| formula | case | method | remark | result |
|---|---|---|---|---|
| the gas-phase ligand exchange Co(CH2CHCH2)(CO)3 + Al(C2H5)3 → Co(C2H5)(CO)3 + Al(CH2CHCH2)(C2H5)2 | - | PBE0-D3(BJ)//ωB97X-D3(BJ) | not checked against measurements | Δ<sub>r</sub>H(298 K) 63.1 kJ/mol |
| parallel bilayer of GaSe-type InS on ZrSe2 with its upper layer shifted 5/6 of the cell's long diagonal from AbC CaaC stacking | letters read from the bottom, capitals for anions, all layers strained to one lattice, AbC AbbA stacking at 1/3 | r2SCAN+rVV10 | not checked against measurements | energy relative to AbC AbbA stacking 53.78 meV per unit cell; distance from the top atomic plane of the lower layer to the bottom atomic plane of the upper layer 3.451 Å; out-of-plane potential difference (top minus bottom, in vacuum) 40.8 mV |
| amorphous InZnO_x (In/Zn = 1/5) | Zn atom (bonded to 5 O; 3.70 Å from the defect) at interstitial H (charge +1; as a hydroxyl; nearest metals Zn at 2.2 Å, Zn at 2.3 Å, Zn at 2.5 Å, Zn at 2.8 Å and Zn at 2.9 Å) | r²SCAN | such values missed their lab check; a learned potential made the glass | QCC C_Q for Zn-67 24.1 MHz; quadrupolar asymmetry 0.56 |
| vitreous Na<sub>2</sub>Si<sub>2</sub>O<sub>5</sub> | one Ar atom | PBE0-D3(BJ) on r2SCAN+rVV10 geometries | not checked against measurements; a learned potential made the glass | gas permeation barrier, taken as the maximum insertion energy along the easiest path through the glass with respect to the free gas (median of 5 supercells) 1.67 eV; median diffusion barrier over 5 cells (highest point on the lowest-barrier path through the glass, relative to the lowest-energy site) 1.58 eV |